At the r2SCAN+U level, Fe2(PO4)Cl in C2/c shows an elastic constant (C46) of 3.0 GPa.

According to r2SCAN+rVV10, Au1 Ba1 Gd1 Te3 in Cmcm has a distance to the next valence band of its spin of 0.08 eV.